## Rh2 V3(101) slab (I4/mmm, tetragonal), 8.6 Å thin film
WC results
work function φ: 4.04 eV

## Co5 Ta4(100) slab (I4/mmm, tetragonal), 12.0 Å thin film
DFT (PBEsol) results
surface energy: 3.36 J/m²